Simulation summary

Task: estimate the PBEsol on HSE06 geometries result for a pair made of a Mg dopant on a Hf site and a Sc dopant on a Hf site in orthorhombic HfO2 (Pca21, No. 29) (charge 0, spin 1/2, about C1 symmetry, nucleus: Sc with 6 O at 2.02 to 2.26 Å, part of the defect, 4.17 Å from the atom with the most spin) (remark: not checked against measurements; a lower, rearranged state exists; the electron may be partly the host's own; the sign means little, as η is near 1).
Answer: scandium-45 quadrupole coupling constant (QCC) -17.7 MHz

Q: What does r2SCAN on HSE06 geometries give for Sc on Y's site in cubic Y2O3 (Ia-3) (charge +1, spin 1/2, on the Y site with 6 O at a mean 2.28 Å, about C1 symmetry, nucleus: Sc with 6 O at 2.07 to 2.29 Å, part of the defect, 2.29 Å from the atom with the most spin) (remark: not checked against measurements)?
A: The scandium-45 quadrupole coupling constant (QCC) is -22.6 MHz.

Q: What does HSE06 give for a pair made of a Sc dopant on a Ga site and a Ga monovacancy in GaN (charge -1, spin 1, about Cs symmetry, nucleus: Sc with 4 N at 1.97 to 2.16 Å, part of the defect, 4.56 Å from the atom with the most spin) (remark: not checked against measurements; the sign means little, as η is near 1)?
A: The scandium-45 quadrupole coupling constant (QCC) is 23.5 MHz and the electric field gradient asymmetry parameter is 0.94.

Q: What does HSE06 give for a pair made of a B dopant on a C site and a Sc dopant on a Si site in 4H-SiC (4H polytype, charge -1, spin 1/2, on the hexagonal site of C and the quasi-cubic site of Si, about Cs symmetry, nucleus: Sc with 3 C at 2.11 to 2.15 Å and 1 B at 2.15 Å, part of the defect, 2.15 Å from the atom with the most spin) (remark: not checked against measurements)?
A: The scandium-45 quadrupole coupling constant (QCC) is -16.2 MHz and the electric field gradient asymmetry parameter is 0.71.

Q: What does HSE06 give for Sc on Zr's site next to Sc on Zr's site in monoclinic ZrO2 (P21/c) (charge -1, spin 1/2, about C1 symmetry, nucleus: Sc with 7 O at 2.06 to 2.27 Å, part of the defect, 2.15 Å from the atom with the most spin) (remark: not checked against measurements; this charge is never the stable one)?
A: The scandium-45 quadrupole coupling constant (QCC) is -4.23 MHz and the electric field gradient asymmetry parameter is 0.41.

Q: What does DD-PBE0 on HSE06 geometries give for a pair made of a Sc dopant on a Mg site and an O monovacancy in MgO (charge 0, spin 1/2, about C2v symmetry, nucleus: Sc with 5 O at 2.13 to 2.25 Å, part of the defect and with the most spin) (remark: not checked against measurements)?
A: The scandium-45 quadrupole coupling constant (QCC) is 6.20 MHz.